Simulation summary

compound, space group, case, theory, remark, result
BaPbSn2O6, P4/mmm, under +2.4% shear between [100] and [001], MACE-MPA-0 (machine-learned potential), -, E_strain 1.998 meV/atom; tangential stress 1.865 GPa
iron(II) bromide, -, "free-standing 2D crystal, in-plane strain: +3%, biaxial", MACE-MPA-0 (machine-learned potential), -, E_strain 9.166 meV/atom; mean normal membrane stress (tension positive) 1.115 N/m
niobium indium carbide MAX phase, P6_3/mmc, +0.75% (11-20) biaxial strain, CHGNet 0.3.0 (machine-learned potential), -, E_strain 0.537 meV/atom; average in-plane stress (tensile positive) 0.840 GPa
In2Ga2P3As, R3m, -3% uniaxial strain parallel to [0001], DFT (PBEsol), -, E_strain 8.566 meV/atom; stress along the uniaxial loading direction (positive for tension) -3.806 GPa
MnCoNi2, Pmmm, -3.6% uniaxial strain parallel to [100], DFT (PBEsol), doubtful, E_strain 14.11 meV/atom
In4AlGaAs4Sb2, P3m1, -2.4% uniaxial strain parallel to [1-100], PET-OMAD-S (machine-learned potential), -, E_strain 3.593 meV/atom; stress along the uniaxial loading direction (positive for tension) -1.657 GPa
TaNbRu2Co2, Imm2, -1% uniaxial strain parallel to [010], MACE-MPA-0 (machine-learned potential), -, E_strain 1.043 meV/atom; stress along the uniaxial loading direction (positive for tension) -2.316 GPa
WMoO5, Amm2, "(001) plane strained biaxially by +3.6%, remaining dimensions unchanged", SevenNet-0 (machine-learned potential), -, E_strain 45.73 meV/atom; average in-plane stress (tensile positive) 13.28 GPa
Cd5S2Se2Te, I-4m2, -4.5% uniaxial strain parallel to [001], Stillinger-Weber (force field), -, E_strain 11.51 meV/atom; stress along the uniaxial loading direction (positive for tension) -2.893 GPa
WMoSi4, C2/m, -1.5% (001) biaxial strain, PET-MAD-S 1.6 (machine-learned potential), -, E_strain 9.048 meV/atom; average in-plane stress (tensile positive) -7.490 GPa
Ag3Cu2NiSn2, Amm2, -0.75% (010) biaxial strain, PET-OMat-S (machine-learned potential), -, E_strain 0.691 meV/atom; average in-plane stress (tensile positive) -0.898 GPa
Co2NiCu, Pmm2, "(001) plane strained biaxially by -3.6%, remaining dimensions unchanged", EAM (force field), -, E_strain 37.90 meV/atom; average in-plane stress (tensile positive) -16.24 GPa
CaCdZnSb2, P3m1, -2% (0001) biaxial strain, DFT (PBEsol), -, E_strain 7.300 meV/atom; average in-plane stress (tensile positive) -2.148 GPa
W3GeSi5, Cm, +3% uniaxial strain along [010], DFT-LDA, -, E_strain 16.49 meV/atom; stress along the uniaxial loading direction (positive for tension) 12.72 GPa
Mg2SnGeO6, Cm, "+1.6% biaxial strain in the (100) plane, other dimensions held", MACE-MPA-0 (machine-learned potential), -, E_strain 5.178 meV/atom; average in-plane stress (tensile positive) 4.079 GPa
TiMo5, P4/mmm, +1% uniaxial strain along [100], EAM (force field), -, E_strain 1.479 meV/atom; stress along the uniaxial loading direction (positive for tension) 2.978 GPa